DFT results

Task: estimate the r²SCAN+rVV10 result for orthorhombic EuAg2GeSe4 (I222).
Answer: occupied Ge 4s band center relative to the valence band maximum -10.96 eV, number of electrons in occupied 4p states per Ge atom 2.3, number of electrons in occupied 4p states per Se atom 4.6 and occupied Se 4p band center relative to the valence band maximum -3.97 eV

Task: estimate the r²SCAN+rVV10 result for tetragonal CsTl2HgCl5 (I4/mcm).
Answer: occupied Hg 5d band center relative to the valence band maximum -6.14 eV, number of electrons in occupied 3p states per Cl atom 5.6 and occupied Cl 3p band center relative to the valence band maximum -1.96 eV

Q: What does r2SCAN give for orthorhombic CaLuCuSe3 (Cmcm)?
A: The occupied Se 4p band center relative to the valence band maximum is -3.05 eV.

Task: estimate the r²SCAN+rVV10 result for orthorhombic Ba2BiInTe5 (Cmc2_1).
Answer: occupied In 5s band center relative to the valence band maximum -5.71 eV, number of electrons in occupied 5p states per In atom 1.8, number of electrons in occupied 5s states per Te atom 1.8, occupied Te 5s band center relative to the valence band maximum -10.10 eV, number of electrons in occupied 5p states per Te atom 4.8 and occupied Te 5p band center relative to the valence band maximum -1.57 eV

Task: estimate the r²SCAN+rVV10 result for trigonal SrAgBiCl6 (P-31c).
Answer: occupied Cl 3p band center relative to the valence band maximum -2.36 eV

Q: What does r²SCAN+rVV10 give for TiGeSe4 (Cmc21)?
A: The occupied Se 4p band center relative to the valence band maximum is -3.40 eV.

Q: What does r²SCAN+rVV10 give for KBeGaCl4 (P21/m)?
A: The occupied Cl 3p band center relative to the valence band maximum is -2.04 eV.

Task: estimate the r²SCAN+rVV10 result for trigonal CmH2Cl (P-3m1).
Answer: occupied Cl 3p band center relative to the valence band maximum -3.89 eV

Task: estimate the r²SCAN+U result for trigonal KNaNpBr6 (P-31c).
Answer: occupied Br 4p band center relative to the valence band maximum -1.14 eV

Task: estimate the r²SCAN+rVV10 result for orthorhombic RbGaBr4 (Pnma).
Answer: occupied Br 4p band center relative to the valence band maximum -1.14 eV

Q: What does r²SCAN+rVV10 give for monoclinic CuAlTe2 (Pm)?
A: The occupied Te 5p band center relative to the valence band maximum is -3.23 eV.

Task: estimate the r²SCAN+rVV10 result for orthorhombic BaGdAuTe3 (Cmcm).
Answer: occupied Au 5d band center relative to the valence band maximum -4.25 eV, number of electrons in occupied 5s states per Te atom 1.8, occupied Te 5s band center relative to the valence band maximum -11.11 eV, number of electrons in occupied 5p states per Te atom 4.8 and occupied Te 5p band center relative to the valence band maximum -2.59 eV

Task: estimate the r²SCAN+rVV10 result for monoclinic K2Tl2CdCl6 (C2/m).
Answer: occupied Cd 4d band center relative to the valence band maximum -6.90 eV, number of electrons in occupied 3p states per Cl atom 5.6 and occupied Cl 3p band center relative to the valence band maximum -1.65 eV

Task: estimate the r²SCAN+rVV10 result for orthorhombic Ag2SiTe3 (Cmc2_1).
Answer: occupied Te 5p band center relative to the valence band maximum -2.94 eV

Q: What does r2SCAN give for orthorhombic CdSiAsP (I2_12_12_1)?
A: The occupied As 4p band center relative to the valence band maximum is -2.62 eV, the number of electrons in occupied 3p states per P atom is 4.1 and the occupied P 3p band center relative to the valence band maximum is -2.94 eV.

Task: estimate the r²SCAN+rVV10 result for orthorhombic RbYbI3 (Pnma).
Answer: occupied I 5p band center relative to the valence band maximum -4.29 eV

Q: What does r²SCAN+rVV10 give for FrLaMnTe3 (Cmcm)?
A: The occupied Te 5s band center relative to the valence band maximum is -9.97 eV, the number of electrons in occupied 5p states per Te atom is 4.8 and the occupied Te 5p band center relative to the valence band maximum is -1.44 eV.

Task: estimate the r²SCAN+rVV10 result for monoclinic RbGeVTe3 (P2_1/m).
Answer: occupied V 3d band center relative to the valence band maximum -1.62 eV, number of electrons in occupied 5s states per Te atom 1.8, occupied Te 5s band center relative to the valence band maximum -11.18 eV, number of electrons in occupied 5p states per Te atom 4.5 and occupied Te 5p band center relative to the valence band maximum -2.69 eV

Q: What does r²SCAN+rVV10 give for orthorhombic Rb3TlSb2 (Ibam)?
A: The occupied Sb 5s band center relative to the valence band maximum is -7.92 eV, the number of electrons in occupied 5p states per Sb atom is 4.1 and the occupied Sb 5p band center relative to the valence band maximum is -0.87 eV.

Task: estimate the r²SCAN+rVV10 result for monoclinic K2Na3TlI6 (C2/m).
Answer: occupied I 5p band center relative to the valence band maximum -1.36 eV

Task: estimate the r²SCAN+rVV10 result for Pb3Br5Cl (C2/m).
Answer: occupied Cl 3p band center relative to the valence band maximum -2.17 eV

Task: estimate the r²SCAN+rVV10 result for cubic Cs2AgLaBr6 (Fm-3m).
Answer: occupied La 4f band center relative to the valence band maximum -1.37 eV, number of electrons in occupied 4p states per Br atom 5.5 and occupied Br 4p band center relative to the valence band maximum -1.92 eV

Task: estimate the r²SCAN+rVV10 result for triclinic RbSb2Te4 (P-1).
Answer: occupied Te 5s band center relative to the valence band maximum -10.85 eV, number of electrons in occupied 5p states per Te atom 4.4 and occupied Te 5p band center relative to the valence band maximum -2.29 eV

Q: What does r²SCAN+rVV10 give for orthorhombic LiTl2CdCl5 (Cmc2_1)?
A: The occupied Cl 3p band center relative to the valence band maximum is -2.32 eV.